First-principles data

Calculations on GaTi2SiN5 [P21/c] with r2SCAN yield a V/N of 11.3 A^3/atom.

Calculations on Cr₄Ti₅Si₃O₂₀ [C2] with r2SCAN+U yield a V/N of 11.5 A^3/atom.

With r2SCAN, we obtain for Li15PdTe8 [F-43m] a V/N of 22.7 A^3/atom.

Calculations on V2CrC2 [I4/mmm] with r2SCAN yield a V/N of 10.3 A^3/atom.

Calculations on BeBrCl [Cmc2₁] with rev-vdW-DF2 yield a V/N of 22.4 A^3/atom.

Calculations on CuPI₅ [P1] with r2SCAN+rVV10 yield a V/N of 36.3 A^3/atom.

With r2SCAN+rVV10, we obtain for InGaS [P31m] a V/N of 21.9 A^3/atom.

Calculations on Au₅BO₄ [P1] with r2SCAN yield a V/N of 15.1 A^3/atom.

With r2SCAN, we obtain for Hf₃O₅ [P2₁/m] a V/N of 12.3 A^3/atom.

Calculations on Sr2Pd6Cu [R-3m] with r2SCAN yield a V/N of 18.8 A^3/atom.

Calculations on Be₄SiC₃ [R3̄m] with r2SCAN yield a V/N of 7.1 A^3/atom.

With r2SCAN+rVV10, we obtain for Fr3SbTe4 [I-43m] a V/N of 49.0 A^3/atom.